First-principles data

pristine Ru(0001), reaction Ru(tmm)(CO)3 → Ru(tmm)(CO)2* + CO* (Ru(tmm)(CO)3 = tricarbonyl(trimethylenemethane)ruthenium) at a full inhibitor layer of CF3C2H4SH (bound by CF3C2H4SH → C3H4SF3* + ½ H2; 5.7 per nm²), 1.57 nm² cell, gas at 10 Pa by transition-state theory on rev-vdW-DF2//r2SCAN+rVV10 (remark: not checked against measurements; from a constrained structure, not a true saddle; the final products' energy is unknown; the inhibitors move aside, over an unknown barrier; with estimated vibrations) -> log₁₀ of the net reaction rate per surface site (s⁻¹) at 150 °C, side reactions ignored -71.4, log₁₀ of the net reaction rate per surface site (s⁻¹) at 250 °C, side reactions ignored -58.0, log₁₀ of the net reaction rate per surface site (s⁻¹) at 350 °C, side reactions ignored -48.9
pristine TiN(100), reaction LaCp3 → C15H14La* + H* (by C-H scission, on the surface's metal atoms; LaCp3 = tris(cyclopentadienyl)lanthanum) at a full inhibitor layer of aniline (bound by aniline → C6H6N* + ½ H2; 4.5 per nm²), less one molecule per cell,, 1.78 nm² cell by r2SCAN+rVV10 (remark: not checked against measurements; other bonds change too) -> ΔE, separated reactants → adsorbed products 0.00 eV
a-HfO2 with an OH site density of 6.7 sites/nm², reaction O-[C4H12NSi]* + MoCl5 → O-MoCl4* + [C4H12NSi]Cl at a full inhibitor layer of bis(dimethylamino)dimethylsilane (bound by SiMe2(NMe2)2 + H* → SiC4H12N* + C2H7N; 1.7 per nm²), less one molecule per cell,, 1.19 nm² cell, gas at 10 Pa by transition-state theory on HSE06-D3(BJ)//r2SCAN+rVV10 (remark: not checked against measurements; its electronic state is in doubt; one patch of a glass that a learned potential made; with estimated vibrations) -> log10 of the forward rate constant from the adsorbed state (s⁻¹) at 400 °C 6.7
a-Al2O3 with an OH site density of 7.2 sites/nm², reaction O-H* + MoO2Cl2 → O-MoO2Cl* + HCl at a full inhibitor layer of trimethoxy(phenyl)silane (bound by SiPh(OMe)3 + H* → SiC8H11O2* + CH4O; 1.8 per nm²), 1.11 nm² cell by r2SCAN+rVV10 (remark: one patch of a glass that a learned potential made; the slab has a lower form) -> partial charge of the reacting O atom at the transition state from Bader analysis -1.49 e, partial charge of the reacting H atom at the transition state from Bader analysis 0.38 e, partial charge of the reacting Mo atom at the transition state from Bader analysis 2.65 e, partial charge of the reacting Cl atom at the transition state from Bader analysis -0.39 e
a-SiO2 with an OH site density of 4.1 sites/nm², MoO2Cl2 adsorbed on a full inhibitor layer of phenylphosphonic acid (bound by PhPO3H2 + OH* → PC6H6O3* + H2O; 3.4 per nm²), less one molecule per cell,, 1.45 nm² cell, gas at 10 Pa by transition-state theory on HSE06-D3(BJ)//r2SCAN+rVV10 (remark: not checked against measurements; one patch of a glass that a learned potential made; the slab has a lower form; with estimated vibrations) -> common logarithm of the fraction of sites occupied by the intact molecule at equilibrium at 400 °C, disregarding reactions -2.6
pristine Pt(111), reaction Ru(EtCp)(NC4H4) → C11H12NRu* + H* (by C-H scission; Ru(EtCp)(NC4H4) = (ethylcyclopentadienyl)(pyrrolyl)ruthenium), 1.07 nm² cell by r2SCAN+rVV10 (remark: not checked against measurements; its electronic state is in doubt) -> ΔE_rxn (separated reactants → adsorbed products, surface annealed) -3.06 eV
bare NiSi(010), in the setting Pnma, whose b is the shortest axis, reaction RuCp2 → Ru(C5H5)* + C5H5* (RuCp2 = bis(cyclopentadienyl)ruthenium), 1.13 nm² cell by rev-vdW-DF2//r2SCAN+rVV10 (remark: r2SCAN+rVV10 missed its lab check on barriers; a higher saddle may lie on the way; a structure isn't fully relaxed; crowded by its periodic images; the adsorbed molecule has a nearly broken bond; the path was followed in a higher electronic state; the slab has a lower form) -> activation barrier relative to the adsorbed state 1.41 eV
(2×1)-O/Mo(110) with 1/2 ML of O at 3-fold sites, HfCl4 adsorbed on a full inhibitor layer of aniline (bound by aniline → C6H6N* + ½ H2; 3.9 per nm²), 1.82 nm² cell, gas at 10 Pa by transition-state theory on rev-vdW-DF2//r2SCAN+rVV10 (remark: not checked against measurements; with estimated vibrations) -> common logarithm of the fraction of sites occupied by the intact molecule at equilibrium at 250 °C, disregarding reactions -9.9
bare TaN(100) (cubic, distorted), reaction Ru(C6H6)(chd) → C12H13Ru* + H* (by C-H scission, on the surface's metal atoms; Ru(C6H6)(chd) = (benzene)(1,3-cyclohexadiene)ruthenium), 1.54 nm² cell, gas at 10 Pa by transition-state theory on r2SCAN+rVV10 (remark: this method missed its lab check on sticking probabilities; a higher saddle may lie on the way; a lower path may exist; a structure isn't fully relaxed; crowded by its periodic images; the adsorbed molecule has a nearly broken bond; the ideal slab's distortion is peculiar to this cell) -> Arrhenius activation energy referenced to the adsorbed state at 250 °C 1.79 eV, log10 of the frequency factor for reaction of the adsorbed molecule in s⁻¹ at 250 °C 15.1, log10 of the forward rate constant from the adsorbed state (s⁻¹) at 250 °C -2.1
pristine Cu(111), reaction HfCp(NMe2)3 → Hf(C5H5)(NMe2)2* + NMe2* (HfCp(NMe2)3 = (cyclopentadienyl)tris(dimethylamido)hafnium) at a full inhibitor layer of isopropanol (bound by iPrOH → C3H7O* + ½ H2; 3.4 per nm²), 1.48 nm² cell by optB88-vdW//r2SCAN+rVV10 (remark: not checked against measurements; the inhibitors move aside, over an unknown barrier) -> apparent barrier (transition state vs. separated reactants) 1.55 eV, activation barrier relative to the adsorbed state 2.41 eV, ΔE‡ shift of the TS level by the inhibitor (inhibited − uninhibited, best site on each) 1.94 eV, ΔE, separated reactants → adsorbed products 1.28 eV
amorphous MoO3 with 4.1 OH/nm² (model of the native oxide on Mo), reaction C2H5O* + H2O → EtOH + OH* at a full inhibitor layer of ethanol (bound by EtOH + OH* → C2H5O* + H2O; 3.4 per nm²), 1.46 nm² cell by r2SCAN+rVV10 (remark: one patch of a glass that a learned potential made) -> partial charge of the reacting H atom at the transition state from Bader analysis 0.65 e
NH2- and H-passivated Si(100)-(2×1) with one of each on every dimer and the NH2 groups lined up on a single side of the row, reaction Si-H* + MoOCl4 → Si-(MoOCl4·H)*, 1.18 nm² cell, gas at 10 Pa by transition-state theory on r2SCAN+rVV10 (remark: this method missed its lab check on sticking probabilities; an electron probably moves on adsorption; with estimated vibrations) -> log10 of the frequency factor for reaction of the adsorbed molecule in s⁻¹ at 250 °C 11.7, log10 of the forward rate constant from the adsorbed state (s⁻¹) at 250 °C 2.0
pristine W(110), reaction C2H5S* → C2H5* + S* at a full inhibitor layer of diethyl disulfide (bound by Et2S2 → 2 C2H5S*; 2.7 per nm²), 1.48 nm² cell by transition-state theory on r2SCAN+rVV10 (remark: this method missed its lab check on layers' densities and losses; the products may lie far above their lowest places; with estimated vibrations) -> log10 of the rate constant of the reverse reaction in s⁻¹ at 250 °C 2.9
amorphous WO3 with 4.1 OH/nm² (model of the native oxide on W), reaction Ru(EtCp)(dmpd) → C14H19Ru* + H* (by C-H scission; Ru(EtCp)(dmpd) = (2,4-dimethylpentadienyl)(ethylcyclopentadienyl)ruthenium), 1.46 nm² cell, gas at 10 Pa by transition-state theory on optB88-vdW//r2SCAN+rVV10 (remark: r2SCAN+rVV10 missed its lab check on sticking probabilities; an upper limit; from a constrained structure, not a true saddle; one patch of a glass that a learned potential made; with estimated vibrations) -> log10 of the forward rate constant from the adsorbed state (s⁻¹) at 250 °C -7.2
Si0.5Ge0.5(100) with OH on each dimer's Si and H on its Ge, on alternate sides of the row, reaction O-[C3H9Si]* + Hf(NMe2)4 → O-Hf(NMe2)3* + [C3H9Si]NMe2 (Hf(NMe2)4 = tetrakis(dimethylamido)hafnium) at a full inhibitor layer of (dimethylamino)trimethylsilane (bound by SiMe3(NMe2) + H* → SiC3H9* + C2H7N; 3.3 per nm²), 1.22 nm² cell by optB88-vdW//r2SCAN+rVV10 (remark: not checked against measurements; from a constrained structure, not a true saddle; one random arrangement of the alloy) -> apparent barrier (transition state vs. separated reactants) 2.45 eV, activation barrier relative to the adsorbed state 3.27 eV
(0001) surface of wurtzite CoO bearing 5.7 bridging OH groups per square nanometre, representing cobalt native oxide, reaction Mo(NtBu)2(NMe2)2 → Mo(NtBu)2(NMe2)* + NMe2* (Mo(NtBu)2(NMe2)2 = bis(tert-butylimido)bis(dimethylamido)molybdenum), 1.40 nm² cell, gas at 10 Pa by transition-state theory on rev-vdW-DF2//r2SCAN+rVV10 (remark: this method missed its lab check on sticking probabilities; a lower path may exist; the product can fall back, so it assumes a further step that takes 1 s; this method nearly closes the oxide's gap; with estimated vibrations) -> log₁₀ of the net reaction rate per surface site (s⁻¹) at 150 °C, side reactions ignored -2.7, log₁₀ of the net reaction rate per surface site (s⁻¹) at 250 °C, side reactions ignored -5.9, log₁₀ of the net reaction rate per surface site (s⁻¹) at 350 °C, side reactions ignored -8.1, log₁₀ of the net reaction rate per surface site (s⁻¹) at 450 °C, side reactions ignored -9.6